First-principles data

* Sb_Mo in free-standing monolayer 2H-MoSe2: dielectric-dependent range-separated hybrid r2SCAN (remark: the defect holds the carrier little better than the perfect sheet does; such values missed their lab check) transition level above valence band (-1/-2) 2.54 eV, transition level below conduction band (-1/-2) -0.10 eV, transition level relative to the vacuum level (-1/-2) -3.45 eV